PBEsol gives a neutral Sn vacancy defect in AsBa₂GaSn (space group No. 2) (30-atom cell) a theoretical gap between the highest occupied and lowest unoccupied levels of 0.000 eV.